hexagonal close-packed Re by BLYP => elastic constant C33 580 GPa, elastic constant C44 131 GPa, elastic constant C66 150 GPa; vs expt.: C33 717 GPa (hexagonal, single crystal, 293 K, ultrasonic), C44 168.5 GPa (hexagonal, single crystal, 293 K, ultrasonic), C66 171.4 GPa (hexagonal, single crystal, 298 K)